Calculated properties

β-Si3N4(0001) with 6.0 NH2 and 6.0 NH per nm², surface Si atom (bonded to 3 N, and to C of the adsorbate; 1.4 Å below the adsorbate-free surface's top heavy atom) beside reacted CO (turned into CH2NO (with NH2 from the slab, on Si)), coverage 0.67 per nm² by r2SCAN+rVV10 (remark: other products may be lower) → shortest bond length Si-N 1.70 Å, longest bond length Si-N 1.73 Å, bond length Si-C (to the adsorbate) 1.94 Å